DFT results

GdPt9Cd2 intermetallic (#127) | PBE+U | largest atomic spin magnetic moment 6.890 μ_B
lanthanum lutetium fluoride (LaLuF6) (#10) | DFT (PBEsol) | average La-site bond length (8 nearest neighbors) 2.383 Å
NaBaNbBiO6 (#216), pressurized to 16 GPa | r2SCAN meta-GGA | unit-cell parameter a 8.121 Å | theoretical density 6.923 g/cc | average distance from each atom to its closest neighbor 2.141 Å | shortest Ba–neighbor distance in the first coordination shell 2.873 Å | longest Ba bond length in the first coordination shell 2.873 Å | change in cell volume -8.677 %
potassium copper tantalum selenide (KCu2TaSe4) (#40), ε_biax = -2% in the (010) plane | r2SCAN meta-GGA | longest K bond length in the first coordination shell 3.834 Å | out-of-plane strain ε⊥ for the (010) orientation 1.676 %
SbSI (Pnma) | PBE+D3(BJ) | longest I bond length in the first coordination shell 3.120 Å
Ga2PAs (#156), P3m1 chemical order, 17% hetero-pairs | DFT (PBEsol) (remark: doubtful: it includes the strain energy of another functional's geometry) | total energy with respect to the P3m1 configuration with 33% unlike-atom pairs 0.034 meV atom⁻¹
scandium aluminum nitride (ScAlN2) (#156), pressurized to 5 GPa | DFT (PBEsol) | unit-cell parameter a 3.318 Å | c-axis lattice parameter 4.972 Å | theoretical density 3.502 g/cc | average distance from each atom to its closest neighbor 1.923 Å | shortest Sc–neighbor distance in the first coordination shell 1.993 Å | longest Sc bond length in the first coordination shell 2.127 Å
barium aluminum tantalum oxide (Ba2AlTaO6) (#123), ε_biax = +2% in the (100) plane | vdW-DF-C09 | orientationally averaged effective hole mass (harmonic average) 1.371 m_e
manganese titanium tin oxide (MnTi2SnO6) (#146) | WC | total magnetic moment per atom 0.50 μB per atom
strontium ruthenium titanium oxide (Sr2RuTiO6) (#87) | r2SCAN meta-GGA (remark: doubtful: it includes the strain energy of another functional's geometry) | formation energy from the elements -2.77 eV atom⁻¹
WSnS4 (P-6m2) | HSE06 hybrid DFT | computed lowest direct bandgap 1.690 eV
HfGeSi2O8 (#35) | DFT (PBE) | orientationally averaged effective hole mass (harmonic average) 1.742 m_e